Ti4CrCu3 [P4/mmm, #123] was studied in PET-OMat-S (machine-learned potential), where its Voigt–Reuss–Hill shear modulus equals 32.58 GPa, its Young's modulus (Voigt–Reuss–Hill average) equals 89.98 GPa, its c11 equals 157.4 GPa, its c12 equals 114.8 GPa, its c13 equals 112.5 GPa and its c33 equals 142.4 GPa.

Within PET-OMat-S (machine-learned potential), Cu6In2SnSb [Pmm2, #25] is found to have an E_f of 0.08 eV per atom.

ScYAsSb [R3m, #160] was studied in MACE-MPA-0 (machine-learned potential), where its c44 equals 54.23 GPa, its Poisson's ratio from the Hill-averaged bulk and shear moduli equals 0.246, its polycrystalline longitudinal sound velocity equals 4.806 km/s, its polycrystalline shear wave velocity equals 2.788 km/s and its θ_D^el equals 314.6 K.

Within PBEsol, MoTi4N5 [I4/mmm, #139] (with the lattice vectors of HfTi4N5) is found to have a c33 of 549.6 GPa, a c44 of 115.0 GPa, a Poisson's ratio from the Hill-averaged bulk and shear moduli of 0.258, a polycrystalline longitudinal sound velocity of 8.747 km/s, a polycrystalline shear wave velocity of 4.998 km/s and a θ_D^el of 772.6 K.

La4In5Se13 [Pbam, #55] (with the lattice vectors of La4In5S13) was studied in r²SCAN, where its calculated band gap equals 0.00 eV.

Within r²SCAN, Al8As3Sb5 [R3m, #160] is found to have a calculated density of 4.037 g/cm^3, an average nearest-neighbor distance of 2.559 Å, a lattice parameter a of 4.239 Å, a length of lattice vector c of 83.19 Å and a ⟨d⟩ from the Al site to its 4 NNs of 2.599 Å.

Na2ThSb2 [P-3m1, #164] was studied in r2SCAN+SOC, where its m_e* equals 0.66 mₑ.

MgSc4InC2 [P-6m2, #187] was studied in PET-OMat-S (machine-learned potential), where its E_f equals -0.49 eV per atom.

Within PBEsol, In3AlP3As [Pm, #6] is found to have an E_f of -0.26 eV per atom.

In6P3AsSb2 [P3m1, #156] (uniaxial strain ∥ [0001]: -1%) was studied in OFR2, where its atomic volume equals 28.6 Å³ per atom.

Fe4Ir8In3Ga [Pm-3m, #221] was studied in r2SCAN-L, where its N(E) within ~0.4 eV of E_F equals 0.646 states/eV per atom, its spin polarization near the Fermi level equals -56.64 % and its largest atomic spin magnetic moment equals 3.229 μB.

Au2In2SnSb [R3m, #160] was studied in HSE06, where its B_0 equals 70 GPa.